Computed values

C vacancy near the interface of SiO2 on the (0001) and (000-1) faces of 4H-SiC, 0.6 Å into the 4H-SiC from interface 2, the C face, (000-1), of 4H-SiC against SiO2, at a site bonded to 4 Si
functional: DFT (r2SCAN)
remark: one site in one model; the same calculation in HSE06 missed its lab check
effective correlation energy U for defect charge q = -1: 0.31 eV

molecular O2 at an interstitial site in a-InGaZnO4 generated with a cooling rate of 270 K/ps, at a site beside a void where it rests at charge 0 as a triplet O2 molecule, with O bonded to In at 2.60 Å, and O bonded to Zn at 2.37 Å
functional: DFT (r2SCAN)
remark: a learned potential made the glass; not checked against measurements, and a related check on crystals missed; one site in one model
effective correlation energy U: 0.35 eV